Simulation summary

With DD-PBE0 on HSE06 geometries, we obtain for an O substitutional on As next to a Se substitutional on As (O_{As}–Se_{As}) in GaAs (charge +1, spin 1/2, about Cs symmetry, nucleus: As with 4 Ga at 2.45 to 2.46 Å, 6.22 Å from the atom with the most spin, mean of 2 alike) (remark: this charge is never the stable one; rough, as it's sensitive to the k-mesh) a quadrupole coupling eQVzz/h of ⁷⁵As of -7.20 MHz.